formula	symmetry	system	theory	remark	result
monoclinic BaRu2O8	C2/m	-	HSE06	doubtful	calculated Eg 1.07 eV
Pt3Al	I4/mcm	Fe substituting for Al, 1 in 8	N12	doubtful: it includes the strain energy of another functional's geometry	substitution energy E_sub 2.52 eV
TaW3S5Te3	Pm	Br substituting for S (site 2 of 5), 1 in 10	r2SCAN-L	-	D(E) averaged from about 0.4 eV below to about 0.4 eV above EF 0.316 states/eV per atom
(001) tetragonal Pt8Sn surface	I4/mmm	7.9 Å slab	r2SCAN+SOC	-	D(E) averaged from about 0.2 eV below to about 0.2 eV above EF 0.953 states/eV per atom
NbW2Mo5	I4/mmm	neutral W vacancy, 32-atom cell, from the pure elements	MACE-MPA-0 (machine-learned potential)	-	formation enthalpy 3.50 eV
monoclinic CsRbSb2S4	C2	-	r2SCAN+D4+SOC	-	hole effective mass mh* harmonically averaged over directions 1.945 m_e
ScAuZnIn	F-43m	(110) surface, 7.0 Å film	HSE06	-	calculated Eg 0.00 eV
hexagonal La3Pt2NiSn3	P-62m	-	BEEF-vdW	-	calculated Eg 0.00 eV
tetragonal CaWO4 (calcium tungstate)	I41/amd	F substituting for O (F_{O}), site fraction 1/24	r2SCAN+rVV10	-	M_tot per cell 1 μB
ScHfP2	R-3m	(10-10) surface, 5.3 Å film	optB88-vdW	-	calculated Eg 0.00 eV
Ca4MgAu	F-43m	-	BEEF-vdW	-	D(E) averaged from about 0.4 eV below to about 0.4 eV above EF 0.944 states/eV per atom
(10-11) rhombohedral TaW2Mo2 surface	R-3m	11.2 Å slab	r²SCAN	-	E_surf 3.83 J/m²
monoclinic Sr3Au9Ag2	C2/m	Ga substituting for Au (Ga_{Au}) (8-fold site), site fraction 1/18	PBEsol	-	substitution energy E_sub -0.24 eV
wolframite-type ScTaO4	P2/c	Mn substituting for Ta, 1 in 8	r²SCAN	-	substitution energy E_sub 6.53 eV
CaPt3Si	I4mm	(100) surface, 6.0 Å film	PBEsol	-	D(E) averaged from about 0.2 eV below to about 0.2 eV above EF 0.339 states/eV per atom
SrCaO2	P4/mmm	(110) surface, 12.4 Å film	PBEsol	-	calculated Eg 2.65 eV
tetragonal MgRh2PtB	P4/mmm	C substituting for B (C_{B}), site fraction 1/8	r²SCAN	-	D(E) averaged from about 0.4 eV below to about 0.4 eV above EF 0.571 states/eV per atom
KHO	P21/c	(010) surface, 9.8 Å film	r2SCAN+rVV10	-	E_surf 0.49 J/m²
monoclinic In2GaAl2As5	C2	-	HSE06	-	calculated minimum direct band gap 1.535 eV
V2MnPd8	-	(100) film, about 13 Å thick (on the ordered crystal's own axes), with Ag for the outermost Pd	r²SCAN	-	net spin moment 0.86 μ_B/atom
monoclinic FeCo11	C2	Mn substituting for Co (Mn_{Co}) (site 4 of 4), site fraction 1/33	r²SCAN	-	D(E) averaged from about 0.4 eV below to about 0.4 eV above EF 0.879 states/eV per atom; spin polarisation near the Fermi level -69.57 %; M_tot per cell 66.41 μB; maximum local spin moment 3.346 μB
hexagonal Hf3Zr7Ga3Sb3	P-62m	neutral antisite Ga on the Hf sublattice (Ga_{Hf}), periodic cell with 32 atoms	r²SCAN	-	average outward relaxation of the first-neighbor shell around the defect -0.041 angstrom; maximum atomic displacement in the host lattice 0.153 angstrom
(010) monoclinic Ru5Rh surface	Cm	5.4 Å slab	HSE06	-	calculated Eg 0.00 eV
rhombohedral GeSi5	R3	neutral Ge vacancy defect (Vac_{Ge}) (site 1 of 2), periodic cell with 48 atoms	r²SCAN	-	M_tot per cell 2 μB; maximum local spin moment 0.267 μB